Calculated properties

WMo3 [Fm-3m], Mn substituting for Mo (next to 8 Mo), 1 in 24 / r²SCAN (remark: doubtful: the k-mesh, or the interpolation on it, may be too coarse) / change in volume per atom -0.394 %